DFT results

Q: What does PBEsol on HSE06 geometries give for Ag on Zn's site next to a vacancy of O in wurtzite ZnO (P63mc) (charge +2, spin 1/2, about Cs symmetry, nucleus: Zn with 4 O at 1.96 to 2.01 Å, 3.28 Å from the atom with the most spin, mean of 2 alike) (remark: the isotropic part lacks core polarization)?
A: The isotropic ⁶⁷Zn hyperfine coupling a is -3.65 MHz and the axial ⁶⁷Zn hyperfine coupling b (A∥ = a + 2b) is -0.84 MHz.

Q: What does PBEsol on HSE06 geometries give for Al on Zn's site next to Li on Zn's site in InGaZnO4 (P2/m) (Ga and Zn ordered in rows, charge +1, spin 1/2, about C1 symmetry, nucleus: Zn with 4 O at 1.96 to 2.04 Å, 2.04 Å from the atom with the most spin) (remark: the isotropic part lacks core polarization)?
A: The isotropic ⁶⁷Zn hyperfine coupling a is -13.6 MHz and the axial ⁶⁷Zn hyperfine coupling b (A∥ = a + 2b) is -1.60 MHz.